First-principles data

According to LAK on r2SCAN geometries, an O atom (neighbours Zn at 2.03 Å (which has 5 O), In at 2.04 Å (4 O), Zn at 2.04 Å (4 O), Zn at 2.15 Å (4 O); 2.38 Å from the defect) at an O vacancy holding one H (charge +1; as H on metal; the missing O was bonded to 1 In, 1 Ga and 1 Zn; nearest metals Ga at 1.8 Å, Zn at 2.1 Å, In at 2.4 Å, Zn at 3.0 Å and Ga at 3.5 Å) in amorphous InGaZnO4 (remark: such values missed their lab check; a learned potential made the glass; includes a lasting rearrangement of the glass) has a ¹⁷O quadrupole coupling constant (C_Q) of -3.57 MHz and an asymmetry η_Q of the quadrupole coupling tensor of 0.53. At the LAK on r2SCAN geometries level, an O atom (bonded to 3 In and 1 Zn; 2.76 Å from the defect) at interstitial H (charge -1; as H on metal; nearest metals In at 1.8 Å, Ga at 2.6 Å, Zn at 2.7 Å, Zn at 2.7 Å and In at 2.7 Å) in amorphous InGaZnO_x (In/Ga/Zn molar ratio 2/1/1) (remark: such values missed their lab check; a learned potential made the glass; usually not the lowest form at this charge; includes a lasting rearrangement of the glass) shows a ¹⁷O quadrupole coupling constant (C_Q) of -2.34 MHz. According to LAK on r2SCAN geometries, an O atom (bonded to 3 Ga; 2.50 Å from the defect) at interstitial H (charge +1; as a hydroxyl; nearest metals Ga at 2.4 Å, Ga at 2.5 Å, Ga at 2.8 Å, Ga at 3.3 Å and Ga at 3.3 Å) in amorphous form of Ga2O3 (remark: such values missed their lab check; a learned potential made the glass; includes a lasting rearrangement of the glass) has a ¹⁷O quadrupole coupling constant (C_Q) of 5.45 MHz. According to r2SCAN, an O atom (bonded to 1 In and 3 Zn; 3.89 Å from the defect) at interstitial H (charge +1; as a hydroxyl; nearest metals Zn at 2.5 Å, In at 2.6 Å, Zn at 2.6 Å, Zn at 2.6 Å and Zn at 2.6 Å) in amorphous InZnO_x (In/Zn = 1/3) (remark: such values missed their lab check; a learned potential made the glass) has a ¹⁷O quadrupole coupling constant (C_Q) of 3.15 MHz and an asymmetry η_Q of the quadrupole coupling tensor of 0.37.